The reaction [C4H9S]* + Y(MeCp)3 → MeCp* + [C4H9S]Y(MeCp)2 (Y(MeCp)3 = tris(methylcyclopentadienyl)yttrium) at a full inhibitor layer of butanethiol (bound by BuSH + OH* → C4H9S* + H2O; 3.3 per nm²), less one molecule per cell, on a-HfO$_2$ slab with 6.7 surface OH per nm² (1.19 nm² surface unit cell) was studied in rev-vdW-DF2//r²SCAN+rVV10 (remark: not checked against measurements; one patch of a glass that a learned potential made; the separated products may be too high), where its overall energy change of reaction from isolated reactants to isolated products equals 1.78 eV.